1. BFeNi [Pmma], neutral boron-site vacancy (next to 3 Fe and 6 Ni), 36-atom cell: HSE06 electronic density of states near the Fermi level (within about 0.4 eV) 0.282 states/eV per atom, spin polarisation in the vicinity of the Fermi level -42.67 %, total spin moment per cell 39.86 μ_B, maximum local spin moment 3.139 μ_B
2. Hf4RhPd3 [Pm]: BEEF-vdW electronic density of states near the Fermi level (within about 0.4 eV) 0.805 states/eV per atom
3. Ca3LaTi4O12 [Pm]: r2SCAN electronic density of states near the Fermi level (within about 0.4 eV) 0.214 states/eV per atom
4. LaPdPt2Si2 [C2/m], platinum-site aluminum, 1 in 8: optB88-vdW electronic density of states near the Fermi level (within about 0.4 eV) 0.493 states/eV per atom
5. HfZr2Ta3N6 [P3m1], Na substituting for Ta (site 1 of 3), 1 in 12: HSE06 electronic density of states near the Fermi level (within about 0.4 eV) 0.198 states/eV per atom
6. φ-AgIn2 [I4/mcm], indium-site zirconium, 1 in 16: r2SCAN+D3(BJ)-ATM+SOC electronic density of states near the Fermi level (within about 0.4 eV) 0.416 states/eV per atom
7. AuLaSi [P6_3mc]: LDA electronic density of states near the Fermi level (within about 0.4 eV) 0.565 states/eV per atom
8. Hf3Te2 [I4/mmm], hafnium-site magnesium (13-fold site), 1 in 15: rVV10 electronic density of states near the Fermi level (within about 0.4 eV) 0.591 states/eV per atom
9. HfTa2Nb2C5 [C2/m]: HSE06 electronic density of states near the Fermi level (within about 0.4 eV) 0.258 states/eV per atom
10. Sr2NiGe [R3m], neutral Ni-on-Ge antisite, 28-atom cell: PBEsol electronic density of states near the Fermi level (within about 0.4 eV) 0.862 states/eV per atom
11. Al9CaIr2 [P6/mmm], iridium-site copper, 25% Cu: PBEsol electronic density of states near the Fermi level (within about 0.4 eV) 0.269 states/eV per atom
12. Ba4In2O [P2_1/m], oxygen-site boron, 1 in 4: PBEsol electronic density of states near the Fermi level (within about 0.4 eV) 0.812 states/eV per atom
13. Hf6IrSb2 [P31m], neutral antisite iridium on the hafnium sublattice (14-fold site), 27-atom cell: rMGGAC electronic density of states near the Fermi level (within about 0.4 eV) 0.582 states/eV per atom
14. CrCo2Ni9 [P4/mmm], Sn substituting for Cr, 1 in 4: PBEsol electronic density of states near the Fermi level (within about 0.4 eV) 1.380 states/eV per atom, spin polarisation in the vicinity of the Fermi level -41.12 %, total spin moment per cell 36.47 μ_B, maximum local spin moment 1.797 μ_B
15. HfWZn4 [F-43m], neutral tungsten-site vacancy, 24-atom cell: LDA (remark: doubtful: the average over energy may be far from the value at the Fermi level itself, and can even change the other way) electronic density of states near the Fermi level (within about 0.4 eV) 0.572 states/eV per atom
16. Al2CoIr2NiZr2 [P-4m2], nickel-site silver, 1 in 4: r2SCAN electronic density of states near the Fermi level (within about 0.4 eV) 0.431 states/eV per atom, spin polarisation in the vicinity of the Fermi level 35.09 %, maximum local spin moment 1.511 μ_B